PBEsol gives a (10-10)-oriented Rh2Pt7 surface (#162) (8.2 Å thick film) a calculated band gap of 0.00 eV.
vdW-DF2 gives Mg2Zn4Se4TeS (#8) a calculated band gap of 1.54 eV.
PBEsol gives In4AsSb3 (C2/m) a calculated band gap of 0.00 eV.
LMBJ gives monocalcium aluminate (CaAl2O4) (#11) a calculated band gap of 7.23 eV.
HSE06 predicts that a (001)-oriented RbTiSe2 surface (#15) (5.5 Å thick film) has a calculated band gap of 1.78 eV.
HSE06 gives a (10-10)-oriented La3Pd2NiSn3 surface (#189) (6.6 Å thick film) a calculated band gap of 0.00 eV.
HSE06 predicts that the (100) surface of YRh2B2C (I4/mmm) (5.6 Å film) has a calculated band gap of 0.00 eV.
LDA gives the (010) surface of YAgSnTe3 (P21/m) (8.5 Å film) a calculated band gap of 0.72 eV.
sX-LDA predicts that TlInSc2O4 (Cm) has a calculated band gap of 2.13 eV.
r2SCAN+SOC predicts that the (11-20) surface of GaAl4P2As3 (R3m) (4.0 Å film) has a calculated band gap of 2.34 eV.
MGGAC gives a (110)-oriented HfPdAgIn surface (#216) (11.6 Å thick film) a calculated band gap of 0.00 eV.
HISS gives rubidium nickel tribromide (RbNiBr3) (#194) (remark: not the ground state) a calculated band gap of 4.05 eV.